amorphous HfO2 with 6.7 F per nm², reaction [C2H6N]* + MoO2Cl2 → Cl* + [C2H6N]MoO2Cl at a full inhibitor layer of (dimethylamino)trimethylsilane (bound by SiMe3(NMe2) + F* → C2H6N* + SiC3H9F; 2.5 per nm²), 1.19 nm² cell, gas at 10 Pa; transition-state theory on HSE06-D3(BJ)//r2SCAN+rVV10 (remark: not checked against measurements; from a constrained structure, not a true saddle; one patch of a glass that a learned potential made; the slab has a lower form; with estimated vibrations); log10(r_net / s⁻¹) per site at 250 °C, competing reactions neglected -0.4; log10(r_net / s⁻¹) per site at 400 °C, competing reactions neglected -0.5; log10(r_net / s⁻¹) per site at 550 °C, competing reactions neglected -0.5